DFT results

With r²SCAN+U, we obtain for Ba2MnTaO6 (space group I4/mmm) a magnetic moment per atom of 0.00 Bohr magnetons per atom.
Calculations on Li4Al20O31 (space group R3) with DFT-r2SCAN yield a magnetic moment per atom of 0.00 Bohr magnetons per atom.
Calculations on WO2 (space group P-6m2) with r²SCAN+rVV10 yield a magnetic moment per atom of 0.00 Bohr magnetons per atom.
Calculations on Cu5Ta3O10 (space group C2/m) with r²SCAN+U yield a magnetic moment per atom of 0.00 Bohr magnetons per atom.